First-principles data

amorphous Al$_2$O$_3$ surface bearing 7.2 OH groups per nm², reaction Hf(NO3)4 → Hf(NO3)3* + NO3*, 1.11 nm² supercell, gas pressure 10 Pa by transition-state theory on ωB97M-V//r2SCAN+rVV10 (remark: r2SCAN+rVV10 missed its lab check on sticking probabilities; a lower path may exist; includes a surface proton's move; one patch of a glass that a learned potential made; other bonds change too; the slab has a lower form; with estimated vibrations) → lg(k/s⁻¹) for the reaction starting from the adsorbed state, 250 °C -4.0
AlN(0001) with 3/4 ML NH$_2$ and 1/4 ML NH$_3$ on the top-layer Al atoms, reaction N-H* + HfCpCl3 → N-HfCl3* + CpH (HfCpCl3 = trichloro(cyclopentadienyl)hafnium), 1.00 nm² supercell, gas pressure 10 Pa by transition-state theory on HSE06-D3(BJ)//r2SCAN+rVV10 (remark: r2SCAN+rVV10 missed its lab check on sticking probabilities; the polar slab has an unscreened field; the saddle may be that of another motion; with estimated vibrations) → lg(k/s⁻¹) for the reaction starting from the adsorbed state, 250 °C -3.6
amorphous SiO$_2$ surface bearing 4.1 OH groups per nm², reaction O-[C3H9Si]* + HfCl4 → O-HfCl3* + [C3H9Si]Cl at a full inhibitor layer of (dimethylamino)trimethylsilane (bound by SiMe3(NMe2) + H* → SiC3H9* + C2H7N; 2.8 per nm²), 1.45 nm² supercell, gas pressure 10 Pa by transition-state theory on ωB97M-V//r2SCAN+rVV10 (remark: not checked against measurements; one patch of a glass that a learned potential made; the slab has a lower form; with estimated vibrations) → lg(k/s⁻¹) for the reaction starting from the adsorbed state, 250 °C 0.3
clean ruthenium (0001) surface, reaction HfCp(NMe2)3 → Hf(C5H5)(NMe2)2* + NMe2* (HfCp(NMe2)3 = (cyclopentadienyl)tris(dimethylamido)hafnium) at a full inhibitor layer of benzenethiol (bound by PhSH → C6H5* + S* + ½ H2; 1.9 per nm²), 1.57 nm² supercell, gas pressure 10 Pa by transition-state theory on optB88-vdW//r2SCAN+rVV10 (remark: not checked against measurements; from a constrained structure, not a true saddle; the inhibitors move aside, over an unknown barrier; with estimated vibrations) → lg(k/s⁻¹) for the reaction starting from the adsorbed state, 250 °C -6.8
amorphous Si$_3$N$_4$ surface with 4.3 NH$_2$ nm⁻² and 4.3 NH nm⁻², reaction [C7H5O2]* + MoO2Cl2 → Cl* + [C7H5O2]MoO2Cl at a full inhibitor layer of benzoic acid (bound by PhCOOH + NH2* → C7H5O2* + NH3; 4.3 per nm²), 1.16 nm² supercell, gas pressure 10 Pa by transition-state theory on rev-vdW-DF2//r2SCAN+rVV10 (remark: not checked against measurements; a higher saddle may lie on the way; its edge-sharing tetrahedra may be unusually reactive; one patch of a glass that a learned potential made; the slab has a lower form; with estimated vibrations) → lg(k/s⁻¹) for the reaction starting from the adsorbed state, 400 °C -8.0
clean molybdenum (110) surface, reaction AlEt3 → C6H14Al* + H* (by C-H scission; AlEt3 = triethylaluminium) at a full inhibitor layer of aniline (bound by aniline → C6H6N* + ½ H2; 2.6 per nm²), 1.54 nm² supercell, gas pressure 10 Pa by transition-state theory on optB88-vdW//r2SCAN+rVV10 (remark: not checked against measurements; with estimated vibrations) → lg(k/s⁻¹) for the reaction starting from the adsorbed state, 250 °C -7.3
clean tungsten (110) surface, reaction MoO2Cl2 → MoO2Cl* + Cl* at a full inhibitor layer of butanal (bound by butanal → C4H7O* + ½ H2; 4.0 per nm²), 1.48 nm² supercell, gas pressure 10 Pa by transition-state theory on rev-vdW-DF2//r2SCAN+rVV10 (remark: not checked against measurements; with estimated vibrations) → lg(k/s⁻¹) for the reaction starting from the adsorbed state, 400 °C 5.7
amorphous HfO2 with 6.7 OH per nm², reaction O-H* + Hf(MeCp)2Me2 → O-Hf(MeCp)Me2* + MeCpH (Hf(MeCp)2Me2 = dimethylbis(methylcyclopentadienyl)hafnium), 1.19 nm² cell, gas at 10 Pa by transition-state theory on HSE06-D3(BJ)//r2SCAN+rVV10 (remark: r2SCAN+rVV10 missed its lab check on sticking probabilities; a lower path may exist; crowded by its periodic images; one patch of a glass that a learned potential made; with estimated vibrations) → lg(k/s⁻¹) for the reaction starting from the adsorbed state, 250 °C -2.6
hydroxylated monoclinic ZrO$_2$($\bar{1}$11) facet bearing 4.5 bridging OH groups per square nanometer, reaction O-H* + HfCpCl3 → O-Hf(C5H5)Cl2* + HCl (HfCpCl3 = trichloro(cyclopentadienyl)hafnium), 1.33 nm² supercell, gas pressure 10 Pa by transition-state theory on optB88-vdW//r2SCAN+rVV10 (remark: r2SCAN+rVV10 missed its lab check on sticking probabilities; a higher saddle may lie on the way; an unconfirmed saddle; an upper limit; includes a rearrangement of the surface; with estimated vibrations) → lg(k/s⁻¹) for the reaction starting from the adsorbed state, 250 °C -1.0
bare TiN(100), reaction Ru(tmm)(CO)3 → Ru(tmm)(CO)2* + CO* (Ru(tmm)(CO)3 = tricarbonyl(trimethylenemethane)ruthenium) at a full inhibitor layer of butanal (bound by butanal → C4H7O* + ½ H2; 5.6 per nm²), less one molecule per cell,, 1.78 nm² cell, gas at 10 Pa by transition-state theory on rev-vdW-DF2//r2SCAN+rVV10 (remark: not checked against measurements; with estimated vibrations) → lg(k/s⁻¹) for the reaction starting from the adsorbed state, 250 °C -13.1